Calculated properties

## Ti4C2O (001) [C2/m, No. 12]
DFT (r2SCAN) results
surface energy: 1.95 J/m²

## Er2RhSi3 (100) [Fmmm, No. 69]
r2SCAN+rVV10 results
surface energy: 1.96 J/m²

## NiPd3Si4 (012) [P2_1/m, No. 11], spin polarization neglected
DFT (r2SCAN) results
surface energy: 1.29 J/m²

## Sc2CuAu (110) [Fm-3m, No. 225]
DFT (r2SCAN) results
surface energy: 1.31 J/m²